First-principles data

With r²SCAN, we obtain for an In dangling bond (backed by two P and one O) with Si in place of the In near the interface of Al2O3 on In-terminated InP(001) (d = 0.4 Å into InP, measured from interface 1 (Al2O3 on the upper, cation-terminated (001) face of InP)) (remark: one site in one model; the same calculation in HSE06 missed its lab check) a transition level above valence band of InP (+1/0) of 0.65 eV.